Computed values

C2H14F2Fe2N2O10S2 [P-1] | r²SCAN+U+rVV10 | average partial charge on nitrogen by Bader partitioning: -1.16 e | average partial charge on hydrogen by Bader partitioning: 0.42 e | average partial charge on iron by Bader partitioning: 1.58 e | average partial charge on carbon by Bader partitioning: 0.32 e | average partial charge on oxygen by Bader partitioning: -1.39 e | average partial charge on sulfur by Bader partitioning: 4.07 e
orthorhombic NH$_4$InI$_3$ [Pmm2, orthorhombic] | r²SCAN+rVV10 | average partial charge on nitrogen by Bader partitioning: -1.13 e | average partial charge on hydrogen by Bader partitioning: 0.49 e | average partial charge on indium by Bader partitioning: 0.91 e | average partial charge on iodine by Bader partitioning: -0.58 e
SrPd2ZnGa [I-4m2] | DFT (r2SCAN) | average partial charge on strontium by Bader partitioning: 1.41 e | average partial charge on palladium by Bader partitioning: -0.94 e | average partial charge on zinc by Bader partitioning: 0.23 e | average partial charge on gallium by Bader partitioning: 0.24 e
orthorhombic Se$_2$Br$_2$ [Aea2, orthorhombic] | r²SCAN+rVV10 | average partial charge on selenium by Bader partitioning: 0.22 e | average partial charge on bromine by Bader partitioning: -0.22 e
trigonal CsKUCl$_6$ [P$\bar{3}$1c, trigonal] | r²SCAN+U | average partial charge on cesium by Bader partitioning: 0.91 e | average partial charge on potassium by Bader partitioning: 0.88 e | average partial charge on uranium by Bader partitioning: 2.45 e | average partial charge on chlorine by Bader partitioning: -0.71 e
orthorhombic Sc$_2$NiPt$_2$ [Immm, orthorhombic] | DFT (r2SCAN) | average partial charge on scandium by Bader partitioning: 1.67 e | average partial charge on nickel by Bader partitioning: -0.23 e | average partial charge on platinum by Bader partitioning: -1.55 e
monoclinic BaSr$_5$Te$_6$ [C2/m, monoclinic] | r²SCAN+rVV10 | average partial charge on barium by Bader partitioning: 1.39 e | average partial charge on strontium by Bader partitioning: 1.49 e | average partial charge on tellurium by Bader partitioning: -1.47 e
orthorhombic PdInBi [Cmcm, orthorhombic] | r²SCAN+rVV10 | average partial charge on palladium by Bader partitioning: -0.61 e | average partial charge on indium by Bader partitioning: 0.55 e | average partial charge on bismuth by Bader partitioning: 0.06 e
monoclinic AgPS$_3$ [C2/m, monoclinic] | DFT (r2SCAN) | average partial charge on silver by Bader partitioning: 0.49 e | average partial charge on phosphorus by Bader partitioning: 1.55 e | average partial charge on sulfur by Bader partitioning: -0.68 e
cubic MgIrSn [F$\bar{4}$3m, cubic] | DFT (r2SCAN) | average partial charge on magnesium by Bader partitioning: 1.58 e | average partial charge on iridium by Bader partitioning: -2.02 e | average partial charge on tin by Bader partitioning: 0.44 e
rhombohedral Cs$_4$Rb$_3$NaCl$_8$ [R$\bar{3}$m, rhombohedral] | r²SCAN+rVV10 | average partial charge on cesium by Bader partitioning: 0.85 e | average partial charge on rubidium by Bader partitioning: 0.85 e | average partial charge on sodium by Bader partitioning: 0.91 e | average partial charge on chlorine by Bader partitioning: -0.86 e
orthorhombic Cr$_4$RhIr$_3$ [Pmma, orthorhombic] | DFT (r2SCAN) | average partial charge on chromium by Bader partitioning: 0.91 e | average partial charge on rhodium by Bader partitioning: -0.63 e | average partial charge on iridium by Bader partitioning: -1.01 e
hexagonal ZrV$_2$B$_6$ [P6/mmm, hexagonal] | DFT (r2SCAN) | average partial charge on zirconium by Bader partitioning: 1.68 e | average partial charge on vanadium by Bader partitioning: 1.29 e | average partial charge on boron by Bader partitioning: -0.71 e
orthorhombic LaIn$_6$Sn [Cmmm, orthorhombic] | DFT (r2SCAN) | average partial charge on lanthanum by Bader partitioning: 1.26 e | average partial charge on indium by Bader partitioning: -0.15 e | average partial charge on tin by Bader partitioning: -0.39 e
Y2Ni2Pt5Cu [P4/mbm] | DFT (r2SCAN) | average partial charge on yttrium by Bader partitioning: 1.82 e | average partial charge on nickel by Bader partitioning: -0.01 e | average partial charge on platinum by Bader partitioning: -0.77 e | average partial charge on copper by Bader partitioning: 0.25 e
rhombohedral Hf$_4$O [R$\bar{3}$, rhombohedral] | DFT (r2SCAN) | average partial charge on hafnium by Bader partitioning: 0.38 e | average partial charge on oxygen by Bader partitioning: -1.51 e
orthorhombic AgB$_3$O$_5$ [Pna2$_1$, orthorhombic] | DFT (r2SCAN) | average partial charge on silver by Bader partitioning: 0.71 e | average partial charge on boron by Bader partitioning: 2.44 e | average partial charge on oxygen by Bader partitioning: -1.60 e
triclinic C$_{10}$H$_{24}$Mn$_2$O$_{14}$ [P$\bar{1}$, triclinic] | r²SCAN+rVV10 | average partial charge on manganese by Bader partitioning: 1.59 e | average partial charge on hydrogen by Bader partitioning: 0.34 e | average partial charge on carbon by Bader partitioning: 0.67 e | average partial charge on oxygen by Bader partitioning: -1.30 e
trigonal Rb$_2$ZrF$_6$ [P$\bar{3}$m1, trigonal] | DFT (r2SCAN) | average partial charge on rubidium by Bader partitioning: 0.92 e | average partial charge on zirconium by Bader partitioning: 2.85 e | average partial charge on fluorine by Bader partitioning: -0.78 e
orthorhombic SrAu$_5$Sb$_2$ [Immm, orthorhombic] | DFT (r2SCAN) | average partial charge on strontium by Bader partitioning: 1.51 e | average partial charge on gold by Bader partitioning: -0.45 e | average partial charge on antimony by Bader partitioning: 0.36 e
tetragonal WPt$_3$Zn$_2$ [P4/mmm, tetragonal] | DFT (r2SCAN) | average partial charge on tungsten by Bader partitioning: 0.99 e | average partial charge on platinum by Bader partitioning: -0.73 e | average partial charge on zinc by Bader partitioning: 0.61 e
monoclinic Ca$_3$Pt$_3$Ga$_8$ [C2/m, monoclinic] | DFT (r2SCAN) | average partial charge on calcium by Bader partitioning: 1.37 e | average partial charge on platinum by Bader partitioning: -1.47 e | average partial charge on gallium by Bader partitioning: 0.04 e
Ag3F [P21/m] | DFT (r2SCAN) | average partial charge on silver by Bader partitioning: 0.25 e | average partial charge on fluorine by Bader partitioning: -0.75 e
Na7Fe3O8 [P-1] | r²SCAN+U | average partial charge on sodium by Bader partitioning: 0.86 e | average partial charge on iron by Bader partitioning: 1.71 e | average partial charge on oxygen by Bader partitioning: -1.40 e
MgCoF6 [P-31c] | r²SCAN+U | average partial charge on magnesium by Bader partitioning: 1.81 e | average partial charge on cobalt by Bader partitioning: 2.04 e | average partial charge on fluorine by Bader partitioning: -0.64 e
orthorhombic Pd$_5$Cu$_2$Ga [Pbam, orthorhombic] | DFT (r2SCAN) | average partial charge on palladium by Bader partitioning: -0.25 e | average partial charge on copper by Bader partitioning: 0.27 e | average partial charge on gallium by Bader partitioning: 0.72 e
Zr3Ir6Si5 [Pmmn] | DFT (r2SCAN) | average partial charge on zirconium by Bader partitioning: 1.80 e | average partial charge on iridium by Bader partitioning: -1.71 e | average partial charge on silicon by Bader partitioning: 0.97 e
tetragonal NbWNi$_{14}$ [P4/mmm, tetragonal] | DFT (r2SCAN) | average partial charge on niobium by Bader partitioning: 1.30 e | average partial charge on tungsten by Bader partitioning: 0.84 e | average partial charge on nickel by Bader partitioning: -0.15 e
orthorhombic Au$_{14}$ZnGa [Cmmm, orthorhombic] | DFT (r2SCAN) | average partial charge on gold by Bader partitioning: -0.11 e | average partial charge on zinc by Bader partitioning: 0.72 e | average partial charge on gallium by Bader partitioning: 0.76 e
Sr2Cu2Ga [C2/c] | DFT (r2SCAN) | average partial charge on strontium by Bader partitioning: 1.27 e | average partial charge on copper by Bader partitioning: -0.85 e | average partial charge on gallium by Bader partitioning: -0.83 e
V4W3Ru [Pmmm] | DFT (r2SCAN) | average partial charge on vanadium by Bader partitioning: 0.83 e | average partial charge on tungsten by Bader partitioning: -0.69 e | average partial charge on ruthenium by Bader partitioning: -1.25 e
tetragonal Sc$_2$RuZn$_2$ [I4/mmm, tetragonal] | DFT (r2SCAN) | average partial charge on scandium by Bader partitioning: 1.48 e | average partial charge on ruthenium by Bader partitioning: -1.89 e | average partial charge on zinc by Bader partitioning: -0.54 e